DFT results

one Ne atom on free-standing monolayer 1H-MoS2 with a vacancy of one Mo and three of its S neighbours (cut from the upper face), physisorbed at its equilibrium site on the upper side by HSE06-D3(BJ) on r2SCAN+rVV10 geometries (remark: the defect has reconstructed, with an atom moved to another site) -> computed gap between the filled and empty levels at Γ (in a periodic sheet of 77 atoms) 1.43 eV